(110) tetragonal Pt₈Ti surface (I4/mmm, #139); r2SCAN meta-GGA; work function 5.4 eV
(100) tetragonal NbTiN₂ surface (P4/mmm, #123); r2SCAN+rVV10; work function 3.0 eV
Co2Ta4Se13 (C2/m), (20-1) surface, no spin; r2SCAN+rVV10; work function 5.0 eV
TiTc (Pm-3m), (310) surface; r2SCAN meta-GGA; work function 3.7 eV
(112) tetragonal Cu₂DyGe₂ surface (I4/mmm, #139); GGA-PBEsol; work function 4.4 eV
(01-18) rhombohedral Zr₄BN₃ surface (R-3m, #166); r2SCAN meta-GGA; work function 2.9 eV
(103) orthorhombic Sc₃As₂Se surface (Immm, #71); r2SCAN+rVV10; work function 3.5 eV
CeNi2Sn2 (P4/nmm), (102) surface; r2SCAN meta-GGA; work function 4.0 eV